Calculated properties

GaZnAg (C2/m) by DFT-r2SCAN => mean net atomic charge of Ag from Bader analysis -0.25 e, mean net atomic charge of Zn from Bader analysis 0.13 e, mean net atomic charge of Ga from Bader analysis 0.11 e
Cd1 O6 Sr2 Tc1 (P-1) by DFT-r2SCAN => mean net atomic charge of Sr from Bader analysis 1.64 e, mean net atomic charge of Cd from Bader analysis 1.34 e, mean net atomic charge of Tc from Bader analysis 2.54 e, mean net atomic charge of O from Bader analysis -1.19 e
Cs<sub>2</sub>SiAs<sub>2</sub> (Ibam) by r2SCAN+rVV10 => mean net atomic charge of Cs from Bader analysis 0.73 e, mean net atomic charge of Si from Bader analysis 1.06 e, mean net atomic charge of As from Bader analysis -1.26 e
Cs2PbBr3F (Immm) by r2SCAN+rVV10 => mean net atomic charge of Cs from Bader analysis 0.86 e, mean net atomic charge of Pb from Bader analysis 1.34 e, mean net atomic charge of Br from Bader analysis -0.75 e, mean net atomic charge of F from Bader analysis -0.82 e
AlWRu<sub>2</sub> (P4/mmm) by DFT-r2SCAN => mean net atomic charge of Ru from Bader analysis -1.40 e, mean net atomic charge of W from Bader analysis 0.74 e, mean net atomic charge of Al from Bader analysis 2.05 e
RhNiCo<sub>2</sub> (I4/mmm) by DFT-r2SCAN => mean net atomic charge of Co from Bader analysis 0.27 e, mean net atomic charge of Ni from Bader analysis -0.04 e, mean net atomic charge of Rh from Bader analysis -0.51 e
InZnAg<sub>6</sub>Sr<sub>2</sub> (C2/m) by DFT-r2SCAN => mean net atomic charge of Sr from Bader analysis 1.44 e, mean net atomic charge of Ag from Bader analysis -0.48 e, mean net atomic charge of Zn from Bader analysis 0.06 e, mean net atomic charge of In from Bader analysis -0.08 e
AuOF (R-3) by DFT-r2SCAN => mean net atomic charge of Au from Bader analysis 1.35 e, mean net atomic charge of O from Bader analysis -0.78 e, mean net atomic charge of F from Bader analysis -0.57 e
CdBO<sub>3</sub>H (P2<sub>1</sub>/c) by DFT-r2SCAN => mean net atomic charge of Cd from Bader analysis 1.41 e, mean net atomic charge of H from Bader analysis 0.64 e, mean net atomic charge of B from Bader analysis 2.41 e, mean net atomic charge of O from Bader analysis -1.49 e
In<sub>2</sub>TeSe<sub>2</sub> (I4<sub>1</sub>md) by r2SCAN+rVV10 => mean net atomic charge of In from Bader analysis 1.01 e, mean net atomic charge of Te from Bader analysis -0.52 e, mean net atomic charge of Se from Bader analysis -0.75 e
Ga<sub>2</sub>Pd<sub>9</sub>Cr (P4/mmm) by DFT-r2SCAN => mean net atomic charge of Cr from Bader analysis 1.05 e, mean net atomic charge of Pd from Bader analysis -0.27 e, mean net atomic charge of Ga from Bader analysis 0.68 e
CoCaLiH<sub>6</sub> (F-43m) by DFT-r2SCAN => mean net atomic charge of Li from Bader analysis 0.91 e, mean net atomic charge of Ca from Bader analysis 1.51 e, mean net atomic charge of Co from Bader analysis 0.29 e, mean net atomic charge of H from Bader analysis -0.45 e